DFT results

Q: What does DD-PBE0 give for a substitutional chlorine impurity (Cl_O) in amorphous In-Ga-Zn-O of composition In:Ga:Zn = 1:2:1 (mean over sites) (remark: a learned potential made the glass; not checked against measurements; the sites that gave a value needn't be typical)?
A: The Fermi level, counted upwards from the conduction band minimum, at which the ion takes two electrons and parts into a neutral O vacancy and a distant ion (charge +1) is 0.04 eV.

Task: estimate the LC-ωPBE-D3(BJ)/SMD//B3LYP-D4 result for Si–N bond cleavage in Si(OH)3-NHSiH3 (silicon nitride cluster model) via acid hydrolysis with aqueous H3O⁺ (2 further explicit waters, etchant at 1 mol/L, associative path) (remark: this method missed its lab check).
Answer: Gibbs free energy of the reactant complex relative to the separated reactants at 25 °C 15.7 kJ mol⁻¹, Gibbs free energy of the first transition state (Si-O bond formation) relative to the separated reactants at 25 °C 28.3 kJ mol⁻¹, ΔG(INT) vs. separated reactants (adduct, 25 °C) 6.7 kJ mol⁻¹, Gibbs energy of the Si–N cleavage/H-transfer transition state TS2 at 25 °C relative to the reactants at infinite separation 38.0 kJ mol⁻¹ and free energy of the product complex with respect to the isolated reactants at 25 °C -40.5 kJ mol⁻¹

Task: estimate the RPBE//r2SCAN+rVV10 result for the etch step (*O)SiF3 + HF(g) → *OH + SiF4(g) (HF breaking the last Si-O back bond, with a neighbouring group of the surface as the proton's relay; once the site has reacted with 2 HF; the site also has a dative bond to *NH2) on amorphous Si2N2O with 1.7 NH2, 3.4 OH and 3.4 NH per nm² (at the Si that starts bonded to F at 1.64, F at 1.64, F at 1.67, N at 1.74 and O at 1.77 Å, whose 1.77 Å bond breaks, 1.18 nm² cell) (remark: r2SCAN+rVV10 missed its lab check on barriers; a higher saddle may lie on the way; its edge-sharing tetrahedra may be unusually reactive; one patch of a glass that a learned potential made; one site of one small amorphous model; other bonds change too; the reference surface relaxed to a lower form; the surface is metastable, as it has a lower form).
Answer: energy barrier from the adsorbed reactants to the transition state 1.36 eV, ΔE_TS vs. isolated reactants 1.07 eV and transition-state energy relative to the adsorbed products 1.93 eV

Task: estimate the r2SCAN result for Cd at the Ga position (CdGa) in beta-gallium oxide (#12) (on the Ga site with 6 O neighbours at a mean 2.00 Å, net spin 2 μB at charge +1 and 1 μB at charge 0) (remark: from an extrapolated curve; such values missed their lab check).
Answer: E_rel (q = +1, from the q = 0 geometry) 0.46 eV and Huang-Rhys parameter for charge state +1, from the relaxed geometry of charge state 0 8.8

Q: What does r2SCAN give for an O atom (bonded to 2 In and 1 Ga; to 3 In and 1 Ga without the defect; 3.43 Å from the defect) at interstitial H (charge -1; as a hydroxyl; nearest metals Zn at 2.6 Å, In at 2.7 Å, Ga at 2.8 Å, Zn at 2.8 Å and In at 2.8 Å) in a-InGaZnO (In:Ga:Zn = 5:1:6) (remark: such values missed their lab check; a learned potential made the glass; it may ionize in a larger cell; metals trap two of the electrons, and in HSE06 such forms are almost never as stable as charge +1)?
A: The nuclear quadrupole coupling constant C_Q of ¹⁷O is 4.26 MHz and the electric field gradient asymmetry parameter is 0.57.

Task: estimate the r2SCAN+rVV10 result for an adatom of Ga on free-standing monolayer 2H-MoS2 (remark: depends on the cell's size; a carrier spreads over the cell; not checked against measurements).
Answer: binding energy of the free neutral atom to the sheet (positive if bound) 1.51 eV

Q: What does r2SCAN give for one sulfur atom introduced into the amorphous Ti37Al27C36 structure (in one cell, at the highest saddle of the easiest endless path, with nearby atoms Al 2.24, Al 2.25, Al 2.35, Ti 3.14, Ti 3.14, Ti 3.28 Å away) (remark: a learned potential made the glass)?
A: The magnitude of the imaginary mode of S in a rigid host, lowest of three modes is 69 1/cm, the ν_2 of S (fixed host, ν_1 ≤ ν_2 ≤ ν_3) is 290 1/cm and the highest of the three S vibrational frequencies with host atoms fixed is 352 1/cm.

Task: estimate the BEEF-vdW on rev-vdW-DF2 geometries result for an ordered monolayer of the carboxylic acid C7HF5O2 (R-COOH → RCOO* + ½ H2, R = pentafluorophenyl) on bare Ru(0001) (2.65 molecules per nm², 1 per cell) (remark: not checked against measurements).
Answer: SAM formation energy per molecule vs the unfunctionalized surface and gas-phase precursor (negative if exothermic) -1.34 eV and Φ_bare 5.24 eV